Simulation summary

formula	space group	functional	electron effective mass m* [m_0]
niobium oxide trifluoride (NbOF<sub>3</sub>)	P2<sub>1</sub>2<sub>1</sub>2<sub>1</sub>, no. 19	r2SCAN	1.70